Calculated properties

## hydroxylated monoclinic HfO2 (-111) facet with 2.3 terminal OH and 2.3 μ-OH groups per nm², surface Hf atom (bonded to 6 O, and to N of the adsorbate; 1.8 Å below the adsorbate-free surface's top heavy atom; one of 2 alike) beside the adsorbed product of the step O-H* + Sn(NMe2)4 → O-Sn(NMe2)3* + HNMe2, coverage = 0.76/nm2
HSE06 ΔSCF on r2SCAN+rVV10 geometries results
remark: its lab check passed, but had no case like this; the product may have lower forms; less sure, as electrons probably drifted into a level that the hole pulls down; less sure for a transition metal in a compound
core-level Hf 4f7/2 binding-energy shift (relative to the substrate's own line): 0.11 eV